Zr2Si (space group I4/mcm), antisite disorder, long-range order parameter 0.74, where 1 is ordered and 0 random by r2SCAN on PBEsol geometries → rough share of the projected density of states at the Fermi level (on Zr) 96 %, rough share of the projected density of states at the Fermi level (on Si) 4 %
Al3Sc (space group Pm-3m), randomly placed Sb atoms on Al sites, 12.0 per 100 lattice sites, or 16% of the Al sites by r2SCAN on PBEsol geometries → rough share of the projected density of states at the Fermi level (on Sc) 55 %, rough share of the projected density of states at the Fermi level (on Al) 32 %, rough share of the projected density of states at the Fermi level (on Sb) 13 %
ScSi (space group Cmcm), antisite disorder, long-range order parameter 0.75, where 1 is ordered and 0 random by r2SCAN on PBEsol geometries (remark: the lattice partly rebuilt itself on relaxing; a cell changed shape, which a film might not allow; not fully relaxed) → rough share of the projected density of states at the Fermi level (on Sc) 88 %, rough share of the projected density of states at the Fermi level (on Si) 12 %